Simulation summary

| compound | method | remark | rate per path of descending the step by exchange (25 °C) [s⁻¹] | rate per path of descending the step by exchange (100 °C) [s⁻¹] | rate per path of descending the step by exchange (250 °C) [s⁻¹] | rate per path of descending the step by exchange (400 °C) [s⁻¹] |
|---|---|---|---|---|---|---|
| single Rh adatom at a B-type step on Rh(111) with In in every other edge site | transition-state theory on r2SCAN+rVV10 with PBEsol's prefactor | this method missed its lab check on barriers; the adatom is metastable, as it's lower once it enters or rearranges the surface; the slab's magnetism may be an artefact; the added element's arrangement is assumed; the prefactor is assumed, and may be tenfold off | 2.8e+08 | 1.7e+09 | 1.3e+10 | 4.1e+10 |
| single Cu adatom at a B-type step on Cu(111) | transition-state theory on RPBE with r2SCAN+rVV10's prefactor | the same calculation in r2SCAN+rVV10 missed its lab check on barriers; the prefactor is assumed, and may be tenfold off | 3.8e+08 | 2.1e+09 | 1.5e+10 | 4.4e+10 |
| isolated Mo adatom at an Co-alloyed close-packed step edge on Mo(110) (Co in alternate edge sites) | transition-state theory on r2SCAN+rVV10 with PBEsol's prefactor | this method missed its lab check on barriers; the added element's arrangement is assumed; the prefactor is assumed, and may be tenfold off | 3.1e+06 | 4.6e+07 | 9.9e+08 | 5.5e+09 |
| a single Ti adatom at an A step (with a square microfacet) of Ru(0001) | transition-state theory on PBEsol | the same calculation in r2SCAN+rVV10 missed its lab check on barriers; the prefactor is assumed, and may be tenfold off | 360000 | 9.4e+06 | 3.9e+08 | 3.1e+09 |
| single Ir adatom at a B-type step on Ir(111) with Ru in every other edge site | transition-state theory on PBEsol | the same calculation in r2SCAN+rVV10 missed its lab check on barriers; the added element's arrangement is assumed; the prefactor is assumed, and may be tenfold off | 1600 | 110000 | 1.4e+07 | 2.1e+08 |